Calculated properties

formula, case, functional, remark, result
amorphous InGaZnO4, "O atom (bonded to 2 In and 1 Zn; 2.79 Å from the defect) at an O vacancy holding one H (charge -1; as H on metal; the missing O was bonded to 3 In; nearest metals In at 1.7 Å, In at 1.8 Å, In at 2.2 Å, Zn at 3.1 Å and In at 3.2 Å)", DFT (r2SCAN), "such values missed their lab check; a learned potential made the glass; it may ionize in a larger cell; metals trap two of the electrons, and in HSE06 such forms are almost never as stable as charge +1", NQCC C_Q for ¹⁷O 4.11 MHz; η (EFG) 0.78
AgCl (100), "reaction Ag(hfac)* → Ag vacancy + Ag(hfac)(g) at a top Ag atom (originally bonded to 4 Cl), in-plane supercell area: 1.81 nm2", RPBE//r2SCAN+rVV10, "not checked against measurements; includes a rearrangement of the surface; the whole slab distorted, so it may not be the real surface", etch product desorption energy -0.18 eV
"GaN(10-10), with one NH2 on each top Ga and one H on each top N, after adsorbing 4.1 HCl per nm²", 0.99 nm² cell, r2SCAN+rVV10, -, "mean net atomic charge (Bader) before modification, surface N that gains 1 added H neighbours -1.31 e; ⟨q_Bader⟩ after modification, surface N coordinated by 1 added H -1.29 e"
amorphous GaZnO_x (Ga/Zn = 5/1), "O atom (neighbours Ga at 1.80 Å (which has 4 O), Ga at 1.81 Å (4 O); 3.35 Å from the defect) at an O vacancy (charge 0; the missing O was bonded to 3 Ga; nearest metals Ga at 1.5 Å, Ga at 1.7 Å, Ga at 2.4 Å, Ga at 3.1 Å and Ga at 3.4 Å), 1 eV smearing, energy calibration from the experimental ZnO peak position", LAK with a full core hole on r2SCAN geometries, such values missed their lab check; a learned potential made the glass, O K-edge onset energy (σ = 0.25 Mb) 531.86 eV; O K-edge XAS centroid (528–548 eV) 538.17 eV; O K-edge NEXAFS peak position (1st of 3) 536.0 eV; O K-edge XAS peak position (peak 2 of 3) 538.2 eV; position of the 3rd of 3 oxygen K-edge X-ray absorption peaks 545.4 eV
non-crystalline In–Ga–Zn oxide with [In]:[Ga]:[Zn] = 2:3:1, "Ga atom (bonded to 4 O; 3.84 Å from the defect) at an O vacancy with one H 3.4 Å away (charge -1; as H on metal; the missing O was bonded to 2 In, 1 Ga and 1 Zn; the metals nearest to the vacant site are In at 1.5 Å, In at 1.8 Å, In at 2.6 Å, In at 2.8 Å and Ga at 3.4 Å)", HSE06 on r2SCAN geometries, "such values missed their lab check; a learned potential made the glass; metals trap two of the electrons, and in HSE06 such forms are almost never as stable as charge +1", ⁷¹Ga NMR quadrupolar coupling parameter C_Q 20.0 MHz
Si dangling bond back-bonded to two Si and one O near the HfSiO4/Si(001) interface, "0.6 Å into the Si from interface 2, the lower (001) face of Si against HfSiO4, total charge 0, reaction: Si-Cl + H2O → Si-OH + HCl", r2SCAN+rVV10, one path at one site in one model; not checked against measurements, "energy of the reaction's starting structure, taking the isolated uncharged passivated site plus H2O in vacuum as zero -1.18 eV; final-state energy relative to the isolated neutral passivated site and gas-phase H2O 0.21 eV"
"thermal ALD of tungsten on W(110) with WF6 as the precursor, followed by NH3 and then H2", "doses: 10 Pa for 2 s then 100 Pa for 10 s then 100 Pa for 10 s, with 5 s purges", a mean-field microkinetic model on RPBE//rev-vdW-DF2 (worse than guessing on published processes), "this model missed its lab check; saturation is unsure, as dense layers rebuild the surface", "ALD window lower temperature limit, 50–400 °C scan 200 °C; upper bound of the ALD temperature window, 50–400 °C scan 400 °C"
"breaking of the Sc-N bond in a cluster model of ScN, Sc(OH)2(H2O)-NHSc(OH)2(H2O), on reaction with HF in the aqueous phase", "3 additional explicit water molecules, 1 M etchant, pathway in which the metal first binds the incoming group", ωB97M-V/SMD//B3LYP-D4, "this method missed its lab check; includes the metal's uptake of water; the metal may hold too few waters; forms with a further bridge, which can be much lower, were left out", "electronic energy ΔE of the first TS (formation of the scandium-fluorine bond) with the isolated reactants as zero -157.1 kJ/mol; E_elec(TS2, Sc–N breaking and H transfer) − E_elec(separated reactants) -155.1 kJ/mol"
H-terminated Ge(110) (one H per surface Ge atom), "etch step (*Ge)(*GeH)2Ge• + COF2(g) → (*Ge)(*GeH)2GeF + COF(g) (the dangling bond taking F from COF2), lateral cell size: 1.36 nm²", HSE06-D3(BJ)//r2SCAN+rVV10 with a ωB97M-V cluster correction, r2SCAN+rVV10 missed its lab check on barriers; semilocal DFT tends to lower or remove radicals' barriers, "activation barrier relative to the adsorbed reactants 1.68 eV; ETS (relative to separated reactants) 1.52 eV; activation energy of the reverse reaction starting from the adsorbed products 1.24 eV; overall energy barrier (largest increase from any state to a subsequent one, including desorption) 1.68 eV"
hydroxyl-covered wurtzite-type ZnO(0001) bearing 5.6 bridge-bonded OH groups per square nanometer, "C atom (bonded to 3 H and N; C-N 1.46 Å; one of 4 alike) of intact adsorbed Hf(NMe2)4, surface coverage 0.92 nm⁻²", r2SCAN ΔSCF on r2SCAN+rVV10 geometries, not checked against measurements; the slab has an unscreened polarization field; a bond of the surface opens, "core-level C 1s binding-energy shift relative to C bonded to 3 H and N in gaseous Hf(NMe2)4, a mean over 8 such atoms -2.38 eV; initial-state term of the C 1s BE shift, ref. C bonded to 3 H and N in gaseous Hf(NMe2)4 (average of 8 such atoms) -0.99 eV; screening contribution to the C 1s CLS relative to gas-phase TDMAHf (C bonded to 3 H and N, averaged over 8 such atoms) -1.39 eV"
α-AlF3(01-12) carrying one AlF3 adspecies, "ligand transfer F* + B(CH3)3 → CH3* + BF(CH3)2, which hands CH3 to the added Al atom (originally bonded to 5 F), in-plane supercell area: 1.92 nm2", RPBE//r2SCAN+rVV10, not checked against measurements; the product has a lower form, "energy change of reaction, separated reactants to products after desorption 0.14 eV; desorption energy of the gaseous reaction product -0.25 eV"
surface-fluorinated bixbyite In2O3(111) (F coverage: 3.4 atoms/nm²), "reaction In(THF)* + 3 F* → In vacancy + InF3(THF)(g) at a top In atom (originally bonded to 3 O and 3 F), in-plane supercell area: 1.78 nm2", r2SCAN+rVV10, not checked against measurements; a state may be metastable, etch product desorption energy 5.97 eV
V_O–F complex near the interface of Al2O3 with As-terminated In0.5Ga0.5As(001), "2.8 Å into amorphous Al2O3 from interface 1, the upper As-terminated In0.5Ga0.5As(001) face against Al2O3", hybrid DFT (HSE06), one site in one model; not checked against measurements, "EB for F relative to F_i 4.9 Å into a-Al2O3 (EF at In0.5Ga0.5As VBM, EB > 0 bound) 2.08 eV; F dissociation energy to an interstitial site 4.9 Å into a-Al2O3, midgap EF of In0.5Ga0.5As (positive if bound) 1.56 eV; F dissociation energy to an interstitial site 4.9 Å into a-Al2O3, EF at the In0.5Ga0.5As CBM (positive if bound) 1.04 eV"
"2D GeTe (monolayer, SnS prototype)", "polar shift rotated to zigzag, polar-phase lattice parameters", DFT (PBEsol), "not checked against measurements; the gap closes, so it's sensitive to the k-mesh", energy relative to the polar phase 6.54 meV per 4-atom cell
reactant complex of the gas-phase protolysis Ir(acac)(cod) + HN(CH3)2 → Ir(N(CH3)2)(cod) + Hacac, "singlet; Hacac: acetylacetone (enol), acac: acetylacetonate, cod: 1,5-cyclooctadiene", ωB97X-D3(BJ), -, "S − ΣS(free reactants) at 298 K, 1 bar -173.0 J/(mol K); Hirshfeld fragment charge (first reactant) -0.16 e"
non-crystalline In–Ga–Zn oxide with [In]:[Ga]:[Zn] = 3:1:1, "Ga atom (bonded to 4 O; 2.88 Å from the defect) at interstitial H (charge -1; as a hydroxyl; nearest metals Ga at 2.4 Å, In at 2.5 Å, In at 2.6 Å, Ga at 2.9 Å and In at 3.1 Å)", HSE06 on r2SCAN geometries, "such values missed their lab check; a learned potential made the glass; it may ionize in a larger cell; metals trap two of the electrons, and in HSE06 such forms are almost never as stable as charge +1; includes a lasting rearrangement of the glass", ⁷¹Ga NMR quadrupolar coupling parameter C_Q -19.5 MHz